DFT results

## Cs2PCl6 (space group Fm-3m)
HSE06 results
largest magnitude of the magnetisation integrated over one P-centred atomic sphere: 0.20 Bohr magnetons

## ZrSe2 (space group I4/m)
r2SCAN+rVV10 shifted to the HSE06 gap results
no(589 nm): 3.92
index of refraction for c-polarized light (589 nm): 4.66

## Y3SbTe2 (space group Immm, no. 71)
r2SCAN+rVV10 results
ħω_p (intraband, unscreened): 4.76 eV
minimum unscreened plasma energy over polarizations: 4.40 eV
lowest plasmon energy: 1.60 eV
transparency window width above the plasmon energy: 0.00 eV
solar absorptivity of the opaque material: 54 %
visible transmittance T_vis at a film thickness of 10 nm: 64 %

## K3Sc3NpTe8 (space group R-3m, no. 166)
r2SCAN+rVV10 results
electron effective mass in the ab plane: 2.4 m_e

## Ba5Hg2Sb4O2 (space group C2/m, no. 12)
r2SCAN+rVV10 results
⟨V_Bader⟩(Ba): 27.0 Å3
⟨V_Bader⟩(Hg): 27.4 Å3
⟨V_Bader⟩(Sb): 38.6 Å3
⟨V_Bader⟩(O): 18.0 Å3

## MgIn5 (space group P4/mmm, no. 123)
r2SCAN results
⟨V_Bader⟩(Mg): 8.7 Å3
⟨V_Bader⟩(In): 28.5 Å3

## RbMnPS4 (space group I4/mcm)
r2SCAN+rVV10 results
distance to the convex hull: 100 meV per atom
E_coh: 3.69 eV per atom
D_calc: 2.36 g cm⁻³

## Sc4Pd2PtAg (space group R-3m, no. 166)
r2SCAN results
partial DOS of Sc 3d states at EF per eV and Sc atom: 0.62
partial DOS of Pd 4d states at EF per eV and Pd atom: 0.20
partial DOS of Pt 5d states at EF per eV and Pt atom: 0.16
partial DOS of Ag 4d states at EF per eV and Ag atom: 0.051